| crystal | space group | theory | result |
|---|---|---|---|
| double perovskite Ca₂FeOsO₆ | - | r2SCAN | maximum altermagnetic spin splitting 0.14 eV; average altermagnetic (AM) splitting of opposite-spin bands 0.025 eV; energy of the lowest non-altermagnetic order relative to the lowest altermagnetic order 7.7 meV per magnetic atom |
| tetragonal LiMn₂SbTe | P4mm, no. 99 | r2SCAN | maximum altermagnetic spin splitting 0.73 eV; average altermagnetic (AM) splitting of opposite-spin bands 0.186 eV; energy of the lowest non-altermagnetic order relative to the lowest altermagnetic order 0.7 meV per magnetic atom |
| tetragonal Mn₂OSe | P4̄m2, no. 115 | r2SCAN | maximum altermagnetic spin splitting 0.80 eV; average altermagnetic (AM) splitting of opposite-spin bands 0.260 eV; energy of the lowest non-altermagnetic order relative to the lowest altermagnetic order 19.5 meV per magnetic atom |
| tetragonal MnCl₂ | I4̄2d, no. 122 | r2SCAN+U+rVV10 | maximum altermagnetic spin splitting 0.10 eV; energy of the lowest non-altermagnetic order relative to the lowest altermagnetic order 11.3 meV per magnetic atom |
| BaNiO2 | I212121 | r2SCAN+U | maximum altermagnetic spin splitting 0.21 eV; average altermagnetic (AM) splitting of opposite-spin bands 0.040 eV; energy of the lowest non-altermagnetic order relative to the lowest altermagnetic order 14.9 meV per magnetic atom |
| monoclinic MnFe₃F₁₂ | C2/c, no. 15 | r2SCAN+U | maximum altermagnetic spin splitting 0.02 eV; average altermagnetic (AM) splitting of opposite-spin bands 0.006 eV; energy of the lowest non-altermagnetic order relative to the lowest altermagnetic order 7.8 meV per magnetic atom |
| orthorhombic Mn₂FeCl₆ | Pbcn, no. 60 | r2SCAN+U | maximum altermagnetic spin splitting 0.05 eV; average altermagnetic (AM) splitting of opposite-spin bands 0.005 eV; energy of the lowest non-altermagnetic order relative to the lowest altermagnetic order 9.3 meV per magnetic atom |
| tetragonal Cu₃Pd₂O₅ | P4₂/m, no. 84 | r2SCAN | maximum altermagnetic spin splitting 0.37 eV; average altermagnetic (AM) splitting of opposite-spin bands 0.066 eV; energy of the lowest non-altermagnetic order relative to the lowest altermagnetic order 3.9 meV per magnetic atom |
| orthorhombic CsCrBr₂Cl | Pbcn, no. 60 | r2SCAN+rVV10 | maximum altermagnetic spin splitting 0.01 eV; average altermagnetic (AM) splitting of opposite-spin bands 0.002 eV; energy of the lowest non-altermagnetic order relative to the lowest altermagnetic order 0.7 meV per magnetic atom |
| monoclinic CoCrO(AsO₄) | C2/c, no. 15 | r2SCAN+U | maximum altermagnetic spin splitting 0.56 eV; average altermagnetic (AM) splitting of opposite-spin bands 0.098 eV; energy of the lowest non-altermagnetic order relative to the lowest altermagnetic order 3.4 meV per magnetic atom |
| OsF5 | C2221 | r2SCAN+rVV10 | maximum altermagnetic spin splitting 0.06 eV; average altermagnetic (AM) splitting of opposite-spin bands 0.013 eV; energy of the lowest non-altermagnetic order relative to the lowest altermagnetic order 0.3 meV per magnetic atom |
| orthorhombic KAgF₃ | Pnma, no. 62 | r2SCAN | maximum altermagnetic spin splitting 0.03 eV; average altermagnetic (AM) splitting of opposite-spin bands 0.003 eV; energy of the lowest non-altermagnetic order relative to the lowest altermagnetic order 0.5 meV per magnetic atom |